| compound | symmetry | case | functional | remark | result |
|---|---|---|---|---|---|
| F in place of one Al atom 4.3 Å below the Al/Rh-terminated RhAl(110) surface | - | - | RPBE on rescaled rev-vdW-DF2 geometries | the same calculation in rev-vdW-DF2 missed its lab check on pure metals | E_sub (F from HF(g) − ½H₂(g), Al to Al(s)) 5.19 eV |
| O-vacancy defect near the interface of an amorphous Al₂O₃ film on amorphous InGaZn₄O₇ | - | 1.4 Å into the amorphous InGaZn4O7 from interface 2, total charge 0, reaction: the O vacancy + H2 → 2 H on its cations | r²SCAN | one path at one site in one model; not checked against measurements | reverse reaction barrier 1.22 eV |
| twin boundary on the (41-51) plane of WC-type MoP | - | - | r²SCAN | not checked against measurements | GBE 1.917 J/m2; excess volume per unit interface area 0.19 angstrom |
| the gas-phase dissociative electron attachment e⁻ + AsO2F → AsOF⁻ + O | - | - | B2GP-PLYP-D3(BJ)//ωB97X-D3(BJ) | not checked against measurements | thermochemical threshold at 0 K 1.33 eV |
| corundum (Al₂O₃) | - | Alᵢ, charge state +1 | r²SCAN | such values missed their lab check, which had only other elements | initial-state ΔBE(Al 2p) vs. defect-free crystal (single atom at r = 0.0 Å from defect center) -0.78 eV; initial-state ΔBE(Al 2p) vs. defect-free crystal (single atom at r = 2.2 Å from defect center) -2.02 eV; initial-state ΔBE(Al 2p) vs. defect-free crystal (single atom at r = 2.4 Å from defect center) 0.66 eV; initial-state chemical shift of the Al 2p binding energy with respect to the defect-free host, averaged over 6 atoms located 2.9 Å from the center of the defect 0.22 eV |
| regular Si-Si bond near the interface of SiO2 on relaxed Si0.25Ge0.75(001) | - | 0.7 Å into the Si0.25Ge0.75 from interface 2, total charge 0, reaction: Si-Si + H2 → Si-H + H-Si | r2SCAN+rVV10 + transition-state theory with a kT/h prefactor | one path at one site in one model; a route with other bond changes is lower; not checked against measurements | log10 of the ZPE-corrected forward rate constant in s⁻¹ at 125 °C -6.0; log10 of the ZPE-corrected forward rate constant in s⁻¹ at 400 °C 2.0; common logarithm of the zero-point-corrected back-reaction rate in s⁻¹ at 125 °C -10.7; common logarithm of the zero-point-corrected back-reaction rate in s⁻¹ at 400 °C -0.8 |
| O-vacancy defect near the interface of an amorphous SiO₂ film on amorphous InGaZnO₄ | - | site in the amorphous SiO₂ film, 0.1 Å off interface 2, bonds to 2 indium and 1 silicon | HSE06 | one site in one model; a nearby site is lower; a lower state of another sort isn't counted; this method missed its lab check | effective correlation energy U_eff at charge state +1 -1.26 eV |
| amorphous HfO₂ surface with an OH density of 6.7 nm⁻² | - | reaction O-H* + HfI4 → O-HfI3* + HI at a full inhibitor layer of (dimethylamino)trimethylsilane (bound by SiMe3(NMe2) + H* → SiC3H9* + C2H7N; 2.5 per nm²), less one molecule per cell,, surface cell area 1.19 nm² | ωB97M-V//r2SCAN+rVV10 | not checked against measurements; one patch of a glass that a learned potential made | E(adsorbed products) − E(separated reactants) -2.21 eV; reaction energy to the fully separated products, referenced to the separated reactants -1.80 eV |
| Nb₂N | P-31m | Agᵢ | RPBE on r2SCAN geometries | not checked against measurements | Ag defect formation energy (reference: elemental bulk Ag) 6.62 eV |
| InGaZnO₄ with an amorphous structure | - | O atom (bonded to 2 In and 2 Zn; 2.95 Å from the defect) at interstitial H (charge +1; as a hydroxyl; nearest metals Ga at 2.4 Å, Zn at 2.5 Å, Zn at 2.7 Å, Zn at 2.8 Å and Ga at 3.0 Å) | r²SCAN | such values missed their lab check; a learned potential made the glass | ¹⁷O quadrupole coupling constant (C_Q) 3.28 MHz; EFG asymmetry parameter η 0.28 |
| β-Si₃N₄(0001) with surface densities of 6.0 nm⁻² for NH₂ and 6.0 nm⁻² for NH | - | band of the N-H stretch of weakly hydrogen-bonded NH bonded to two Si (2 modes per cell) at the reacting site before the step N-H* + SiH2I2 → N-SiH2I* + HI, 1.5 nm² surface cell | r2SCAN+rVV10 | such values missed their lab check in r2SCAN+rVV10 | harmonic freq. (intensity-weighted avg.) 3394 1/cm; harmonic wavenumber after deuteration (H → D) 2479 1/cm |
| Cl at the Cu(111)/α-Al₂O₃(0001) coincidence interface with Al-terminated α-Al₂O₃ | - | area per solute 0.72 nm², supercell with 13:4 surface cells, rotation angle 13.9°, in-plane strains in Al₂O₃ of -4.2% and -4.2% | PBEsol | not checked against measurements; an idealized interface, with no sites tried inside the Al2O3; the cell's two interfaces act on each other across the thin layer | E_seg at the most favorable segregation site, relative to a substitutional site in bulk Cu (negative if bound) -1.55 eV |